{"formula": "tetragonal K2TlPO4", "sg": "I-42m", "xc": "GGA-PBEsol", "CBM effective mass [m_0]": 0.94}